With DFT (LDA), we obtain for the (100) surface of W3Mo2 [C2/m] (12.8 Å film) a DOS within ~0.2 eV of EF of 0.733 states/eV per atom.

Calculations on Hf2ZrC3 [Immm] with DFT (PBE) yield a DOS within ~0.2 eV of EF of 0.140 states/eV per atom.

With DFT (PBEsol), we obtain for Mn2IrAu [P4/mmm] (remark: not the ground state) a DOS within ~0.2 eV of EF of 1.114 states/eV per atom, an average vF of 2.761 10⁵ m/s, a near-EF spin polarization of 3.49 % and a maximum local spin moment of 3.108 μB.

With r2SCAN+rVV10, we obtain for TaSe2 [P63/mmc] a DOS within ~0.2 eV of EF of 0.772 states/eV per atom.

Calculations on B20 manganese silicide (001) (9.0 Å film) with RPBE yield a DOS within ~0.2 eV of EF of 0.564 states/eV per atom, a near-EF spin polarization of -26.35 % and a maximum local spin moment of 2.917 μB.

With DFT (PBE), we obtain for the (11-20) surface of WMoN2 [P3m1] (4.4 Å film) a DOS within ~0.2 eV of EF of 0.484 states/eV per atom.

Calculations on zinc-blende gallium bismide (110) [F-43m] (11.2 Å film) with vdW-DF-cx (remark: doubtful) yield a DOS within ~0.2 eV of EF of 0.049 states/eV per atom.

With DFT (LDA), we obtain for alpha′-CoFe (110) (7.9 Å film) a DOS within ~0.2 eV of EF of 0.754 states/eV per atom and a maximum local spin moment of 2.870 μB.

With DFT (PBEsol), we obtain for TiSiGe (100) [Fdd2] (4.9 Å film) a DOS within ~0.2 eV of EF of 0.503 states/eV per atom.

Calculations on NaY2ScS4 [C2/m] with DFT (r2SCAN) yield a DOS within ~0.2 eV of EF of 0.339 states/eV per atom.

Calculations on Au3Cd2 (001) [C2/m] (14.2 Å film) with DFT (PBEsol) (remark: doubtful: the k-mesh, or the interpolation on it, may be too coarse) yield a DOS within ~0.2 eV of EF of 0.259 states/eV per atom.

Calculations on LaAlGe [I41md] with DFT (PBE) (remark: doubtful) yield a DOS within ~0.2 eV of EF of 0.129 states/eV per atom.

With DFT (LDA), we obtain for the (001) surface of PtSn4 [Ccce] (6.4 Å film) a DOS within ~0.2 eV of EF of 0.475 states/eV per atom.

With DFT (LDA), we obtain for ordered NiGe0.5Si0.5 [P21/m] a DOS within ~0.2 eV of EF of 0.286 states/eV per atom.

Calculations on TiSnSe4 [P2/m] with DFT (LDA) yield a DOS within ~0.2 eV of EF of 0.313 states/eV per atom.

Calculations on FeB-type titanium monosilicide (100) (13.1 Å film) with DFT (PBE) yield a DOS within ~0.2 eV of EF of 0.557 states/eV per atom.

Calculations on HfMoN2 (11-20) [P-6m2] (5.5 Å film) with DFT (r2SCAN) yield a DOS within ~0.2 eV of EF of 0.242 states/eV per atom.

Calculations on TaWN2 (100) [Imm2] (4.4 Å film) with DFT (PBEsol) yield a DOS within ~0.2 eV of EF of 0.881 states/eV per atom.

With PBEsol+D3(BJ), we obtain for epsilon-Cu3Sn (100) [Pmmn] (8.5 Å film) a DOS within ~0.2 eV of EF of 0.314 states/eV per atom.

Calculations on a freestanding sheet of ordered W0.75Mo0.25S0.25Te1.75 [Pm] (1 layer) with PBE+D3(BJ) yield a DOS within ~0.2 eV of EF of 0.264 states/eV per atom.

Calculations on the (001) surface of Ti2CrSi6 [C222] (6.4 Å film) with DFT (PBE) (remark: doubtful) yield a DOS within ~0.2 eV of EF of 0.922 states/eV per atom.

Calculations on CsNdTe2 [R-3m] with DFT (PBEsol) (remark: not the ground state) yield a DOS within ~0.2 eV of EF of 1.690 states/eV per atom, an average vF of 0.526 10⁵ m/s, a near-EF spin polarization of 99.77 % and a maximum local spin moment of 2.988 μB.

With DFT (PBEsol), we obtain for D0a MoNi3 (100) (4.2 Å film) a DOS within ~0.2 eV of EF of 0.840 states/eV per atom.

Calculations on full-Heusler MnNi2Sb with DFT (LDA) yield a DOS within ~0.2 eV of EF of 0.553 states/eV per atom, an average vF of 4.444 10⁵ m/s, a near-EF spin polarization of -11.03 % and a maximum local spin moment of 3.763 μB.

Calculations on AuCuSn2 (11-20) [P-3m1] (6.5 Å film) with DFT (PBE) yield a DOS within ~0.2 eV of EF of 0.595 states/eV per atom.

With AM05, we obtain for TaMoN2 [P-3m1] a DOS within ~0.2 eV of EF of 0.382 states/eV per atom and an average vF of 6.325 10⁵ m/s.

With DFT (r2SCAN), we obtain for a freestanding sheet of PdTa2S3Se3 [Cm] (2 layers) a DOS within ~0.2 eV of EF of 0.132 states/eV per atom.

Calculations on S-MgCuAl2 (001) (14.1 Å film) with DFT (PBEsol) yield a DOS within ~0.2 eV of EF of 0.376 states/eV per atom.

With DFT (PBE), we obtain for iridium ditelluride (100) [C2/m] (10.1 Å film) a DOS within ~0.2 eV of EF of 0.513 states/eV per atom.

With DFT (PBE), we obtain for CoZn (10-10) [P63/mmc] (4.5 Å film) a DOS within ~0.2 eV of EF of 0.959 states/eV per atom, a near-EF spin polarization of -52.32 % and a maximum local spin moment of 1.527 μB.

Calculations on the (11-20) surface of CoCu [P-6m2] (6.1 Å film) with DFT (PBEsol) yield a DOS within ~0.2 eV of EF of 1.116 states/eV per atom, a near-EF spin polarization of -73.31 % and a maximum local spin moment of 1.863 μB.

With DFT (PBE), we obtain for IrCoGeSi [P21] (remark: doubtful) a DOS within ~0.2 eV of EF of 0.263 states/eV per atom.